First-principles data

Within GGA-PBEsol, Cs2WO2S2 [C2/c] (-1.5% biaxial strain in the (001) plane) is found to have an E$_{strain}$ of 1.132 meV atom⁻¹ and an average in-plane stress (σ$_{xx}$ + σ$_{yy}$)/2 (tensile > 0) of -0.436 GPa.

Within MACE-MPA-0 (machine-learned potential), MgLa$_{3}$Y$_{2}$ [P4/mmm, no. 123] (-0.75% uniaxial strain along [110]) is found to have an E$_{strain}$ of 0.180 meV atom⁻¹ and a σ (uniaxial, tension positive) of -0.224 GPa.